r²SCAN+rVV10 predicts that SrSb₂S₄ in R3̄m, No. 166 has a magnetic moment of 0.00 μB per atom.
HSE06 gives BN in F4̄3m, No. 216 a magnetic moment of 0.00 μB per atom.
r2SCAN gives AlKSi₂O₆ in C2, No. 5 a magnetic moment of 0.00 μB per atom.
rev-vdW-DF2 predicts that AcSbTe in I4/mmm, No. 139 has a magnetic moment of 0.00 μB per atom.
r2SCAN predicts that Tc₂Lu Laves phase has a magnetic moment of 0.00 μB per atom.
r2SCAN gives Na₃Pb₂La₃Se₈ (sodium lead lanthanum selenide) in C222, No. 21 a magnetic moment of 0.00 μB per atom.
r²SCAN+rVV10 gives the Y-Ag-Hg compound Y₂AgHg₃ in Pmm2, No. 25 a magnetic moment of 0.00 μB per atom.
r2SCAN predicts that BaSnGe4 in P6/mmm has a magnetic moment of 0.00 μB per atom.
r²SCAN+rVV10 predicts that RuRhSb₂ (ruthenium rhodium antimonide) in Pmn2₁, No. 31 has a magnetic moment of 0.00 μB per atom.
r2SCAN gives Ti₃LaBaRbO₉ in Cm, No. 8 a magnetic moment of 0.00 μB per atom.
r²SCAN+rVV10 predicts that the Li-Hg-Pb compound Li₂HgPb in P4/mmm, No. 123 has a magnetic moment of 0.00 μB per atom.
r²SCAN+rVV10 gives InCsSiS₄ in I4̄, No. 82 a magnetic moment of 0.00 μB per atom.
r²SCAN+rVV10 gives Lu₃As₂Te in P3̄m1, No. 164 a magnetic moment of 0.00 μB per atom.
optB86b-vdW predicts that AsTe₃ in R3̄m, No. 166 has a magnetic moment of 0.00 μB per atom.
r2SCAN gives the Sr-Ca-Pt compound SrCa₃Pt in I4mm, No. 107 a magnetic moment of 0.00 μB per atom.
r2SCAN gives LaBeBO4 in I-4 a magnetic moment of 0.00 μB per atom.
r2SCAN gives ZrRu₃B (zirconium ruthenium boride) in Pm3̄m, No. 221 a magnetic moment of 0.00 μB per atom.
r2SCAN gives L21 InAg₂La a magnetic moment of 0.00 μB per atom.
r²SCAN+rVV10 gives RbCuTe (rubidium copper telluride) in Pnma, No. 62 a magnetic moment of 0.00 μB per atom.
r²SCAN+rVV10 predicts that Sc₂RhBr₂ (scandium rhodium bromide) in P3̄m1, No. 164 has a magnetic moment of 0.11 μB per atom.
r2SCAN predicts that BeSiSb₂ in P4̄m2, No. 115 has a magnetic moment of 0.00 μB per atom.
r²SCAN+rVV10 gives MoS₃ (molybdenum sulfide) in P1̄, No. 2 a magnetic moment of 0.00 μB per atom.
r2SCAN gives Ti₆MoGe (titanium molybdenum germanide) in R3̄m, No. 166 a magnetic moment of 0.64 μB per atom.
r2SCAN gives rocksalt ScP a magnetic moment of 0.00 μB per atom.